First-principles data

1. w-AlN(0001) capacitor (Pt(111) electrodes, shorted, V = 0), 12 cation planes thick, fcc Pt strained to fit the film, abrupt single-domain model, at the interface that the polarization points toward: r2SCAN+rVV10 (remark: not checked against measurements; an electrode reconstructed) areal number density of film Al to electrode Pt contacts 20.0 per nm², length of the shortest contact between aluminum in the film and platinum in the electrode 2.51 Å, average Al–Pt contact length (Al in the film, Pt in the electrode) 2.70 Å
2. w-Al$_{0.67}$Sc$_{0.33}$N(0001) capacitor (Pt(111) electrodes, shorted, V = 0), 8 cation planes thick, ordered alloy with zigzag chains of the rarer cation, fcc Pt strained to fit the film, abrupt single-domain model, with 1/3 N removed for each outermost cation at its top interface, polarized toward the top interface, at the interface that the polarization points away from: r2SCAN+rVV10 (remark: not checked against measurements) areal number density of film Al to electrode Pt contacts 21.7 per nm², length of the shortest contact between aluminum in the film and platinum in the electrode 2.99 Å, average Al–Pt contact length (Al in the film, Pt in the electrode) 3.03 Å